DFT results

DFT (r2SCAN) run on missing oxygen atom with 2 added hydrogen atoms near the GaN(0001)/Al2SiO5 interface, Al2SiO5/GaN interface #1 (Ga-polar, (0001)), 0.8 Å on the amorphous Al2SiO5 side (remark: one site in one model; not checked against measurements) finished: binding energy (positive if bound) relative to 2 separate atoms of interstitial H 2.8 Å into the amorphous Al2SiO5 (Fermi level at the CBM of GaN) = 0.39 eV